formula  space group  case  method  remark  smallest-magnitude principal value of the ⁶⁹Ga hyperfine tensor [MHz]  middle principal value of A(⁶⁹Ga) by magnitude [MHz]  ⁶⁹Ga principal hyperfine coupling constant (largest in magnitude) [MHz]
wurtzite GaN  P63mc  B on Ga's site next to Mg on Ga's site, charge 0, spin 1/2, about C1 symmetry, nucleus: Ga with 4 N at 1.92 to 1.94 Å, 1.93 Å from the atom with the most spin  hybrid DFT (HSE06)  the isotropic part lacks core polarization  -104  -104  -107
zinc-blende GaAs  F-43m  O on As's site next to Si on As's site, charge -1, spin 1/2, about C1 symmetry, nucleus: Ga with 3 As at 2.46 to 2.47 Å, with the most spin  hybrid DFT (HSE06)  this charge is never the stable one; the isotropic part lacks core polarization  1746  1746  1977